DFT results

[PET-MAD-S 1.6 (machine-learned potential)] Cu3BrI2 [No. 8], Cm atomic arrangement: mean atomic volume = 25.7 Å³/atom